[DFT-PBEsol] SrSnS3 (space group R3m): formation energy = -0.8 eV per atom
[r2SCAN+D3(BJ)] Mo3 S8 Sn1 (space group #187), -0.5% biaxial strain in the (0001) plane: atomic volume = 19 A^3/atom
[DFT-PBE] rhombohedral Ba2BiTaO6, -3% biaxial strain in the (0001) plane: harmonic average of the effective mass of holes over crystal directions = 0.399 m₀, mean in-plane stress σ∥ (positive = tensile) = -6.195 GPa
[DFT-PBEsol] O4 Sb1 V1 (space group #65): magnetic moment per atom = 0.3 μ_B/atom
[DFT-PBEsol] Cl3 P1 Sr3 (space group #221), on the lattice of Ca3PCl3: lowest ω_opt(Γ) (< 0 if imaginary) = -27.42 1/cm, refractive index difference ne − no = 0.000
[DFT-r2SCAN] Ge, sheet: computed electronic band gap = 0.0 eV
[DFT-PBEsol] 6H-zinc(II) selenide, +1.5% uniaxial strain along [1-100]: average strain perpendicular to the loading direction = -0.443 %
[rev-vdW-DF2] Ge2Si (space group I-4m2), -2% biaxial strain in the (110) plane (remark: without LO-TO splitting): maximum zone-center phonon frequency (no LO-TO splitting) = 398 1/cm
[DFT-PBE] As1 Ca1 Na1 O4 (space group #62), +4.5% biaxial strain in the (001) plane: mean in-plane stress σ∥ (positive = tensile) = 4.517 GPa
[AM05] Heusler MnNi2Si (remark: doubtful: it includes the strain energy of another functional's geometry): formation energy = -0.4 eV per atom
[r2SCAN+D3(BJ)] ordered AlTe0.5Se0.5 (space group #160): bulk modulus B0 = 27 GPa
[SevenNet-0 (machine-learned potential)] Si2 V1 W1 (space group #26): bulk modulus B0 = 194 GPa
[DFT-PBEsol] YScAl2N4 (space group Pmmm): average electron effective mass = 0.21 m₀
[PET-OMat-S (machine-learned potential)] C1 N1 Nb1 Ta1 (space group #156), +1.2% uniaxial strain along [0001]: strain energy Es = 3.192 meV per atom, uniaxial stress σ (positive in tension) = 7.326 GPa
[PET-OMat-S (machine-learned potential)] Hg2 S3 Se1 Zn2 (space group #156): C44 = 20.71 GPa, polycrystalline Poisson's ratio ν (Hill average) = 0.321, polycrystalline longitudinal sound velocity = 3.681 km s⁻¹, isotropic aggregate VS = 1.890 km s⁻¹, Debye temperature from elastic constants = 217.7 K
[DFT-PBEsol] Ba2 S6 Ti1 V1 (space group #164), -0.75% uniaxial strain along [11-20]: strain energy Es = 0.345 meV per atom, uniaxial stress σ (positive in tension) = -0.579 GPa